Calculated properties

## VW2B2 in P4/mbm, neutral missing W atom, vs. pure elements, 30 atoms/cell
HSE06 hybrid DFT results
remark: doubtful: it includes the strain energy of another functional's geometry
defect formation energy: 3.42 eV

## CdSnGe2O7 in Imma, neutral Sn-on-Cd antisite, vs. pure elements, 44 atoms/cell
AM05 results
remark: doubtful: it includes the strain energy of another functional's geometry
defect formation energy: 1.14 eV

## 2H-CuGaO2, neutral missing Cu atom, vs. pure elements, 32 atoms/cell
DFT-LDA results
remark: doubtful: it includes the strain energy of another functional's geometry
defect formation energy: 1.36 eV

## CdZnGeO4 in Cm, neutral missing Cd atom (5-fold site), vs. pure elements, 28 atoms/cell
SevenNet-l3i5+D3(BJ) (machine-learned potential) results
defect formation energy: 4.03 eV

## MgAu2O4 in C2/c, neutral Au vacancy, 28-atom cell, from the pure elements
r2SCAN meta-GGA results
defect formation energy: 3.53 eV

## Au7GaSn2Sb2 in I4/mmm, neutral Sn-on-Au antisite (12-fold site), 24-atom cell, from the pure elements
PET-OMat-S (machine-learned potential) results
defect formation energy: 0.61 eV

## Mg4IrCu in P4/mmm, neutral Cu-on-Mg antisite (13-fold site), vs. pure elements, 24 atoms/cell
DFT (PBEsol) results
defect formation energy: 0.79 eV

## IrNiCu2Al4 in Cmm2, neutral missing Ir atom, vs. pure elements, 32 atoms/cell
r2SCAN meta-GGA results
defect formation energy: 3.11 eV

## Sc6Sb2As3Te in C2/m, neutral missing Sc atom (next to 3 As and 3 Sb), vs. pure elements, 36 atoms/cell
r2SCAN meta-GGA results
defect formation energy: 3.92 eV

## Ca2Pt4Al3Si in P-4m2, neutral Ca vacancy, 30-atom cell, from the pure elements
r2SCAN meta-GGA results
defect formation energy: 3.34 eV

## K3BP2 in C2/c, neutral P vacancy, 24-atom cell, from the pure elements
HSE06 hybrid DFT results
defect formation energy: 3.70 eV

## ordered Mg0.5Zn0.5Se in P3m1, neutral missing Zn atom (site 2 of 3), vs. pure elements, 36 atoms/cell
r2SCAN meta-GGA results
defect formation energy: 4.00 eV

## TaW2MoSe8 in P-6m2, neutral missing Se atom (site 2 of 4), vs. pure elements, 36 atoms/cell
rVV10 results
defect formation energy: 3.05 eV

## Pt2Pd8Sn in P-1, neutral Pt vacancy, 33-atom cell, from the pure elements
r2SCAN meta-GGA results
defect formation energy: 1.42 eV

## SrAgVTe3 in P21/m, neutral V-on-Ag antisite, 24-atom cell, from the pure elements
MACE-MPA-0 (machine-learned potential) results
defect formation energy: 0.47 eV

## Ir2Ni3Cu3Al8 in P4mm, neutral Ir vacancy (8-fold site), 32-atom cell, from the pure elements
DFT-LDA results
remark: doubtful: it includes the strain energy of another functional's geometry
defect formation energy: 2.02 eV

## Ta3Si2 in P4/mbm, neutral H interstitial, 30-atom cell, Si-rich
r2SCAN meta-GGA results
defect formation energy: 0.29 eV

## NiIn5 in I4/mcm, neutral In vacancy (10-fold site), 24-atom cell, In-rich
DFT (PBEsol) results
remark: doubtful
defect formation energy: 0.39 eV

## AgAl2Te4 in P-42m, neutral interstitial Te, vs. pure elements, 28 atoms/cell
PET-OMAD-S (machine-learned potential) results
defect formation energy: 0.64 eV

## BaMg2Sb2 in I4/mmm, neutral missing Ba atom, vs. pure elements, 45 atoms/cell
r2SCAN meta-GGA results
remark: doubtful
defect formation energy: 4.03 eV

## AlB2P2As in Cmc21, neutral B-on-As antisite, vs. pure elements, 72 atoms/cell
DFT-LDA results
remark: doubtful: it includes the strain energy of another functional's geometry
defect formation energy: 2.18 eV

## Cu5S4 in I-42m, neutral missing Cu atom (site 1 of 3), 36-site supercell, μ_Cu at the Cu-rich limit
PET-OMAD-S (machine-learned potential) results
defect formation energy: 0.25 eV

## TaTi4C5 in I4/m, neutral C vacancy (next to 1 Ta and 5 Ti), 30-atom cell, from the pure elements
PET-OMAD-S (machine-learned potential) results
defect formation energy: 0.94 eV

## InGaF6 in P-31c, neutral Ga-on-In antisite, 48-atom cell, from the pure elements
DFT (PBEsol) results
defect formation energy: -0.25 eV

## Ca3Pd7Ag2 in C2/m, neutral missing Pd atom (6-fold site), vs. pure elements, 36 atoms/cell
AM05 results
remark: doubtful: it includes the strain energy of another functional's geometry
defect formation energy: 1.84 eV

## Pt3Pd3Ge2Si in P3, neutral missing Ge atom (3-fold site), vs. pure elements, 27 atoms/cell
PET-OMat-S (machine-learned potential) results
defect formation energy: 2.16 eV

## SrCuO6I in P312, neutral interstitial I, vs. pure elements, 27 atoms/cell
r2SCAN meta-GGA results
remark: doubtful: two programs disagree under PBEsol
defect formation energy: 2.77 eV

## Hf4GePN2 in P-6m2, neutral P vacancy, 32-atom cell, from the pure elements
r2SCAN meta-GGA results
defect formation energy: 3.37 eV

## MgTi2C in P63/mmc, neutral missing Ti atom, vs. pure elements, 32 atoms/cell
HSE06 hybrid DFT results
remark: doubtful: it includes the strain energy of another functional's geometry
defect formation energy: 4.50 eV

## Hf2TiN2O3 in Amm2, neutral Hf-on-Ti antisite, 48-atom cell, from the pure elements
DFT (PBEsol) results
remark: doubtful: two programs disagree under PBEsol
defect formation energy: -0.98 eV

## YCuO3 in Pnma, neutral missing O atom (next to 1 Cu), vs. pure elements, 40 atoms/cell
r2SCAN meta-GGA results
defect formation energy: 1.82 eV

## NbWTi2C4 in R-3m, neutral missing W atom, vs. pure elements, 32 atoms/cell
r2SCAN meta-GGA results
defect formation energy: 3.57 eV